Simulation summary

compound	symmetry	system	theory	result	lab value
orthorhombic Na₂TiGeO₅	No. 46	-	r²SCAN	density ρ 3.91 g/cm3; decomposition energy (negative if stable) 32 meV/atom; crystal binding energy relative to isolated atoms 5.18 eV/atom	Na2TiGeO5 (P4/nmm): density = 3.56 g/cm³ (single crystal, X-ray density, X-ray diffraction)
tetragonal chromous bromide	No. 136	-	r²SCAN+rVV10	density ρ 4.34 g/cm3; decomposition energy (negative if stable) 20 meV/atom; crystal binding energy relative to isolated atoms 3.20 eV/atom	CrBr2 (C2/m): cohesive energy = 3.18 eV per atom (heats of formation); CrBr2 (monoclinic, C2/m): density = 4.356 g/cm³ (directly observed density)
orthorhombic niobium dioxide bromide	No. 40	-	r²SCAN+rVV10	density ρ 4.91 g/cm3; decomposition energy (negative if stable) -11 meV/atom; crystal binding energy relative to isolated atoms 5.86 eV/atom	-
cinnabar (mercury(II) sulfide)	No. 152	-	r²SCAN+rVV10	density ρ 8.11 g/cm3; decomposition energy (negative if stable) -158 meV/atom; crystal binding energy relative to isolated atoms 2.15 eV/atom	density = 8.1 g/cm³ (trigonal, red, 293 K); HgS (F-43m): cohesive energy = 95 kcal/mol (four-coordinate structure)
CuTeSe	Pmn21	-	r²SCAN+rVV10	density ρ 6.86 g/cm3; crystal binding energy relative to isolated atoms 3.20 eV/atom; DOS at the Fermi level 0.46 per eV per atom	-
rhombohedral PbSnTe₂	No. 166	-	r²SCAN+rVV10	density ρ 7.28 g/cm3; crystal binding energy relative to isolated atoms 3.25 eV/atom	-
cubic Sn₂ClF₃	No. 198	-	r²SCAN+rVV10	density ρ 4.77 g/cm3; decomposition energy (negative if stable) -19 meV/atom; crystal binding energy relative to isolated atoms 3.98 eV/atom	-
SrBi2Al2O7	I4/mmm	-	r²SCAN	density ρ 7.36 g/cm3; crystal binding energy relative to isolated atoms 5.11 eV/atom	-
trigonal Mg₄Sb₂O₉	No. 165	-	r²SCAN	density ρ 4.98 g/cm3; decomposition energy (negative if stable) -13 meV/atom; crystal binding energy relative to isolated atoms 4.87 eV/atom	-
hexagonal SrPd₅	No. 191	-	r²SCAN	density ρ 9.19 g/cm3; DOS at the Fermi level 0.86 per eV per atom	density = 9.266 g/cm³ (Cu5Ca type)
tetragonal ScZnGa₂	No. 123	-	r²SCAN	density ρ 6.29 g/cm3; decomposition energy (negative if stable) 0 meV/atom; crystal binding energy relative to isolated atoms 3.30 eV/atom; DOS at the Fermi level 0.27 per eV per atom	-
trigonal YGa₂Si₂	No. 164	-	r²SCAN	density ρ 4.70 g/cm3; decomposition energy (negative if stable) 117 meV/atom; crystal binding energy relative to isolated atoms 4.17 eV/atom; DOS at the Fermi level 0.25 per eV per atom	-
NaCuCl2	I4/mcm	no spin	r²SCAN	density ρ 3.39 g/cm3	-
trigonal NaHf₂PS₂	No. 164	-	r²SCAN	density ρ 6.92 g/cm3; decomposition energy (negative if stable) -9 meV/atom; crystal binding energy relative to isolated atoms 5.48 eV/atom; DOS at the Fermi level 0.24 per eV per atom	-
cubic HoAg₂Tl	No. 225	-	GGA-PBEsol	density ρ 11.84 g/cm3; DOS at the Fermi level 0.33 per eV per atom	-
tetragonal BaCuGeF	No. 129	-	GGA-PBEsol	density ρ 5.98 g/cm3; DOS at the Fermi level 0.37 per eV per atom	-
orthorhombic Tl₂Te₃Br	No. 63	-	r²SCAN+rVV10	density ρ 7.13 g/cm3; decomposition energy (negative if stable) 43 meV/atom; crystal binding energy relative to isolated atoms 2.65 eV/atom; DOS at the Fermi level 0.28 per eV per atom	-
tetragonal AgGaSiSe₄	No. 82	-	r²SCAN	density ρ 4.85 g/cm3; crystal binding energy relative to isolated atoms 3.46 eV/atom	AgGaSiSe4 (orthorhombic): density = 5.003 g/cm³ (180 K, calculated from X-ray cell)
rhombohedral RbClF₂	No. 166	-	r²SCAN+rVV10	density ρ 2.65 g/cm3; decomposition energy (negative if stable) -14 meV/atom; crystal binding energy relative to isolated atoms 2.83 eV/atom	-
hexagonal Ba₂GaSiC₆	No. 187	-	GGA-PBEsol	density ρ 4.55 g/cm3; DOS at the Fermi level 0.23 per eV per atom	-
tetragonal SrIn₂Ga₂	No. 139	-	r²SCAN	density ρ 6.15 g/cm3; decomposition energy (negative if stable) 3 meV/atom; crystal binding energy relative to isolated atoms 2.89 eV/atom; DOS at the Fermi level 0.20 per eV per atom	-
tetragonal ordered CuI₀.₅Br₀.₅	No. 115	-	rev-vdW-DF2	density ρ 5.51 g/cm3; decomposition energy (negative if stable) 43 meV/atom	-
cubic ordered Rb₀.₅K₀.₅Sn₂	No. 216	-	r²SCAN	density ρ 5.21 g/cm3; decomposition energy (negative if stable) 92 meV/atom; crystal binding energy relative to isolated atoms 2.62 eV/atom; DOS at the Fermi level 0.45 per eV per atom	-
orthorhombic RbTiF₅	No. 59	-	r²SCAN	density ρ 3.56 g/cm3; crystal binding energy relative to isolated atoms 4.96 eV/atom	-